Lutetium at the lanthanum position (Lu_{La}) in La₃MnAlS₇ [P6₃] (1/6 substitution) was studied in r2SCAN+rVV10 (remark: not the ground state), where its total magnetic moment per cell equals 10 μB and its largest atomic spin magnetic moment equals 4.280 μB.
Within HSE03+SOC, the (112̄0) surface of GaAl₃PSb₃ [R3m] (film thickness 6.4 Å) is found to have a calculated minimum direct energy gap of 0.573 eV.
Within EAM (force field), the (110) surface of TiTaMo3 [Fmm2] (10.4 Å film) is found to have a surface formation energy of 2.29 J/m².
The (001) surface of K₂IrCl₂Br₄ [C2/m] (film thickness 11.7 Å) was studied in HSE06 hybrid DFT (remark: doubtful), where its calculated bandgap energy equals 1.05 eV.
Within HSE06 hybrid DFT, the (112̄0) surface of KVSe₂ [P6₃/mmc] (film thickness 5.2 Å) (remark: doubtful: the cells may differ in a second way, such as a distortion that only some of them made, so their differences needn't come from the stated change) is found to have a CBM depth below vacuum of 3.15 eV.
Within DFT-LDA, the (110) surface of MnIr₄ [I4/m] (film thickness 12.7 Å) (remark: not the ground state) is found to have a density of states within about 0.2 eV of the Fermi energy of 1.169 states/eV per atom, a spin polarization around the Fermi energy of 10.92 % and a largest atomic spin magnetic moment of 2.700 μB.
Yttrium at the tin position (Y_{Sn}) in Ti₂Sn [P6₃/mmc] (1/12 substitution) was studied in r2SCAN+SOC (remark: doubtful: the average over energy may be far from the value at the Fermi level itself, and can even change the other way), where its density of states within about 0.4 eV of the Fermi energy equals 0.869 states/eV per atom.
CoNi2Zn [I4/mmm] was studied in r2SCAN meta-GGA, where its calculated bandgap energy equals 0.00 eV.
Within r2SCAN+D3(BJ), the (100) surface of Sr₂HgAsSb [Cmc2₁] (film thickness 9.2 Å) is found to have a surface formation energy of 0.79 J/m².
Niobium at the vanadium position (Nb_{V}) in VMoPtNi [Pmmm] (1/8 substitution) was studied in HSE06 hybrid DFT, where its density of states within about 0.4 eV of the Fermi energy equals 0.601 states/eV per atom.
Osmium at the iron position (Os_{Fe}) in FePd₅Sb [P4/mmm] (1/4 substitution) was studied in DFT-LDA, where its density of states within about 0.4 eV of the Fermi energy equals 0.751 states/eV per atom, its spin polarization around the Fermi energy equals -12.36 % and its largest atomic spin magnetic moment equals 3.242 μB.
Within HSE12s, Ta₂AlC [Cmcm] is found to have a density of states within about 0.4 eV of the Fermi energy of 0.287 states/eV per atom.